Computed values

B2NP [P-4m2] | DFT (PBE) | bulk elastic modulus 221 GPa
wurtzite GaN [P6₃mc] | DFT-LDA | bulk elastic modulus 199 GPa; vs lab value: bulk modulus 210 GPa (wurtzite, 300 K, adiabatic, from the measured elastic constants)
SnPtS₄ [P3̄m1] | PBE+D3(BJ) | bulk elastic modulus 46 GPa
Ru₄GeSi₃ [R3] | MACE-MPA-0 (machine-learned potential) | bulk elastic modulus 171 GPa
Se [P3₁21] | vdW-DF-cx | bulk elastic modulus 32 GPa; vs lab value: Se (phase not stated): bulk modulus 9.1 GPa (measurement temperature between 1 and 300 K)
Cd6Se5Te [R3] | bond-order (force field) | bulk elastic modulus 41 GPa
Zn2SnSiO6 [R3] | rigid-ion Morse (force field) | bulk elastic modulus 159 GPa
In₃GaN₃Sb [Pm] | PET-OMAD-S (machine-learned potential) | bulk elastic modulus 66 GPa